BaSrBiBr (barium strontium bismuth bromide) (space group R-3m) by r²SCAN => highest zone-center phonon frequency of the computed cell 124.4 1/cm
ordered CdS0.25Te0.375Se0.375 (space group P1) by HSE06 => highest zone-center phonon frequency of the computed cell 261.3 1/cm, E_mix (ref. Cd4SSe3 and Cd4STe3, both Pmn21) 6.132 meV per atom
InAlBP3 (space group Cm) by PET-OMat-S (machine-learned potential) => highest zone-center phonon frequency of the computed cell 681.8 1/cm
Fr2Na3I3Cl2 (space group Cm) by PBEsol => highest zone-center phonon frequency of the computed cell 192.0 1/cm, E_mix (ref. Fr2Na3I5 and Fr2Na3Cl5, both C2/m) 15.46 meV per atom